formula  space group  case  theory  remark  electron work function [eV]
intermetallic Sc$_3$RhCu$_2$  -  (10$\bar{1}$0)-oriented slab, approximately 8 Å thick, {211} in cubic notation, with nickel replacing the outermost copper  HISS+SOC  -  3.24
Cu2HgSiSe2Te2  Fmm2  (110) surface, 14.8 Å film  HSE06  doubtful: this k-mesh is coarse for a metal  5.59
ordered Ba$_{0.5}$Sr$_{0.5}$  -  (10$\bar{1}$0)-oriented slab, roughly 11 Å in thickness, outermost Ba sites occupied by Cs  PBEsol  -  2.21
eta-AuSn4  Ccce  (010) surface, 11.8 Å film  r2SCAN  -  4.09